| compound | case | theory | remark | reaction enthalpy at 298 K [kJ/mol] |
|---|---|---|---|---|
| gas-phase reaction Rh(EtCp)(cod) → Rh(cyclo[C(CH2)CHCHCHCH])(cod) + CH3 | cod: 1,5-cyclooctadiene | ωB97M-V//PBE0-D3(BJ) | not checked against measurements | 335.1 |
| gas-phase reaction RuO4 + Si(NH2)(OSiH3)3 → RuO3(NHSi(OSiH3)3)(OH) | second reactant: a molecular model of an amino group on oxide; surface modeled: silicon oxynitride | PBE0-D3(BJ)//ωB97X-D3(BJ) | not checked against measurements; a species has a lower, rearranged form | 91.4 |